Simulation summary

| crystal | symmetry | theory | remark | cell volume per atom [Å³/atom] |
|---|---|---|---|---|
| Ir5Pt intermetallic | Cmmm, orthorhombic | r²SCAN+rVV10 | - | 14.3 |
| Mn2FeSn3 | Cmmm | HSE12s | doubtful | 22.2 |